Simulation summary

We ran optB88-vdW//rev-vdW-DF2 on the reaction cyclo[C(C(C)(CH3))CHCHC(CO)CHCH]* + O* → cyclo[C(C(C)(CH2))CHCHC(CO)CHCH]* + OH* on Ru(10-11) (remark: not checked against measurements) and found that its reaction energy with each species adsorbed separately is 0.39 eV.

When I loss from adsorbed Mo(NH₃)I to give Mo(NH₃)* and I* on β-Mo₂N(001) with Mo/N termination is calculated with r2SCAN+rVV10//rev-vdW-DF2 (remark: this method puts whole depositions too far uphill), the reaction energy with each species adsorbed separately is -0.11 eV.

When the reaction MoO2Cl2 → MoO2Cl* + Cl* at a full inhibitor layer of phenol (bound by phenol → C6H5O* + ½ H2; 2.6 per nm²) on bare Mo(110) (1.54 nm² cell) is calculated with optB88-vdW//r2SCAN+rVV10 (remark: not checked against measurements), the final-state energy with products adsorbed, relative to reactants at infinite separation is -0.19 eV.

When the reaction Si-O + HF → Si-F + H-O of one molecule with one Si-O bond in amorphous SiO2 of low density (at one 1.63 Å bond picked for a low product, with the attacked Si bonded to 4 O, and the leaving O to 2 Si at an angle of 160° to the bond) is calculated with r2SCAN on r2SCAN+rVV10 geometries (remark: the same calculation in r2SCAN+rVV10 missed its lab check on reaction energies; the glass is a bond-switching model), the net reaction energy E_rxn (reference: molecule in vacuum and empty glass matrix, negative values favorable) is -0.82 eV.

When the surface reaction CHCHCH₂O* + O* ⟶ CCHCH₂O* + OH* on the Co(0001) slab is calculated with r2SCAN+rVV10//rev-vdW-DF2 (remark: not checked against measurements), the reaction energy with each species adsorbed separately is -0.25 eV.

We ran rev-vdW-DF2 on the reaction TiCpNCl* → TiNCl* + (Cp)* on N/Ti-terminated TiN(100) (remark: this method puts whole depositions too far uphill) and found that its reaction energy with each species adsorbed separately is 1.34 eV.

When CH₃C(CH)(CH₃)NH₂(a) → CH₃C(C)(CH₃)NH₂(a) + H(a) on the Rh(111) facet is calculated with r2SCAN+rVV10//rev-vdW-DF2 (remark: not checked against measurements; the slab's lower magnetic state isn't used), the reaction energy with each species adsorbed separately is -0.38 eV.